First-principles data

[r2SCAN+rVV10//rev-vdW-DF2] reaction Rh(cod)(Cp)* + O* → Rh(cyclo[CCHCHCHCH])(cod)* + OH* on Rh(111) precovered with 7.6 O per nm², 1.57 nm² cell, cod: 1,5-cyclooctadiene (remark: the same calculation in rev-vdW-DF2 missed its lab check on clean surfaces' barriers; the layer rearranges into a higher form than its reference, and a lower one may exist; the layer has a lower arrangement that the search missed; the search may have missed a lower arrangement of the layer; the slab's lower magnetic state isn't used): E_a relative to separately adsorbed reactants = 0.71 eV
[r²SCAN] amorphous In-Zn mixed oxide with a molar In-to-Zn ratio of 5:1, O atom (bonded to 3 In and 1 Zn; 2.91 Å from the defect) at interstitial H (charge -1; as H on metal; nearest metals In at 1.8 Å, In at 2.1 Å, In at 2.8 Å, In at 3.1 Å and In at 3.2 Å) (remark: not checked against measurements; a learned potential made the glass; usually not the lowest form at this charge; without the cell's charged background, about 0.2 eV higher per unit of positive charge; with the core hole its sign may differ): O 1s XPS binding energy shift (initial-state approximation) referenced to the mean of all O sites in the defect-free film = -0.16 eV, change in the atom's initial-state O 1s binding energy on introducing the defect = 0.06 eV
[r²SCAN] a-In–Ga–Zn–O with cation ratio In:Ga:Zn = 10:1:1, O atom (bonded to 4 In; 2.53 Å from the defect) at an O vacancy (charge +2; the missing O was bonded to 2 In and 1 Ga; nearest metals Ga at 1.3 Å, In at 2.4 Å, In at 2.5 Å, Zn at 2.9 Å and In at 3.3 Å) (remark: not checked against measurements; a learned potential made the glass; includes a lasting rearrangement of the glass; without the cell's charged background, about 0.2 eV higher per unit of positive charge; with the core hole its sign may differ): O 1s XPS binding energy shift (initial-state approximation) referenced to the mean of all O sites in the defect-free film = -0.41 eV, change in the atom's initial-state O 1s binding energy on introducing the defect = 0.11 eV
[r2SCAN with HSE06 band edges] zinc-blende GaP in F-43m, Pb on Ga's site, in the growth that favours it most, with chemical potentials relative to the elements of -0.04 eV for Pb and -1 eV for Ga (remark: not checked against measurements): formation energy at the VBM for charge state +1 = 0.21 eV, formation energy at the VBM for charge state -1 = 3.73 eV
[HSE] V_O defect in the interface region of a-ZrO2 on a-SiO2, interface 2, depth 0.3 Å into a-SiO2, CN(Si) = 1, CN(Zr) = 2 (remark: one site in one model; one charge is only metastable; includes a wider rearrangement of the stack; this method missed its lab check; includes rebonding): E − E_V of amorphous ZrO2 for the vertical +1 → +2 transition = 0.83 eV, E_rel (q: +1 → +2, after the vertical transition) = 4.44 eV, ΔQ (+2/+1) = 13.3 amu^½ Å
[RPBE] H diffusion along the coincidence interface of Cu(111) with Ta-terminated WC-type TaN(0001), matched at 4:3 surface cells, rotated by 30°, TaN strained by -0.6% and -0.6% (remark: the same calculation in r2SCAN missed its lab check; an idealized interface): E_segr vs the solute in its ground-state site in bulk Cu (<0 = bound) = -0.66 eV
[r2SCAN+rVV10 on rev-vdW-DF2 geometries] bare W(110), ordered monolayer of the thiol C6HF5S (R-SH → RS* + ½ H2, R = pentafluorophenyl), 2.83 molecules per nm², 1 per cell (remark: not checked against measurements; a packing with broken molecules is lower, so the layer may not last): grafting energy per molecule from the vapour onto the ungrafted surface (favourable when negative) = -2.95 eV
[transition-state theory with Eckart tunneling on r2SCAN-D4//ωB97X-D3(BJ)] gas-phase ligand-exchange reaction TaHI4 + SiH4 → TaH2I3 + SiH3I (remark: not checked against measurements): log₁₀[k_∞(100 °C)/(cm³ molec⁻¹ s⁻¹)] = -25.8, log₁₀[k_∞(200 °C)/(cm³ molec⁻¹ s⁻¹)] = -23.2, log₁₀[k_∞(300 °C)/(cm³ molec⁻¹ s⁻¹)] = -21.4, log₁₀[k_∞(400 °C)/(cm³ molec⁻¹ s⁻¹)] = -20.2
[HSE] an O vacancy in amorphous In-Sn oxide (In:Sn = 5:1), mean over 5 sites with 4 In around the O site, Fermi level at the conduction band minimum, against ½O2 (remark: a learned potential made the glass; not checked against measurements; some of its traps are shallow in r2SCAN, and may ionise in a larger cell; at some sites another trap is over 1 eV lower): energy of formation for charge state 0 = 3.47 eV
[r2SCAN+rVV10//rev-vdW-DF2] reaction Ni(PF3)4(g) + SiHCl3(g) + H2(g) → NiSi(s) + 4 PF3(g) + 3 HCl(g) (remark: this method missed its lab check, putting depositions too far uphill): thermodynamic driving force as ΔG of reaction at 200 °C, each gas at 1 bar = 0.81 eV, thermodynamic driving force as ΔG of reaction at 300 °C, each gas at 1 bar = 0.20 eV, thermodynamic driving force as ΔG of reaction at 400 °C, each gas at 1 bar = -0.41 eV
[DD-PBE0] molecular O2 interstitial defect in amorphous InGaO (In/Ga = 3/1), void-adjacent site where it sits as triplet O2 in charge state 0, neither O bonded to a metal, E_F at the CBM, relative to O2 gas (remark: a learned potential made the glass; not checked against measurements, and a related check on crystals missed; without dispersion; one site in one model): energy of formation for charge state 0 = 1.61 eV, energy of formation for charge state -1 = 0.88 eV, energy of formation for charge state -2 = 0.37 eV
[RPBE//rev-vdW-DF2] Mo(OH)Cl4* dissociation to MoCl4* + OH* on Mo5Si3(110)-Si (remark: this method puts whole depositions too far uphill; a bond is so stretched that an adsorbate may be little more than its pieces): reaction energy for separately adsorbed reactants and products = -0.54 eV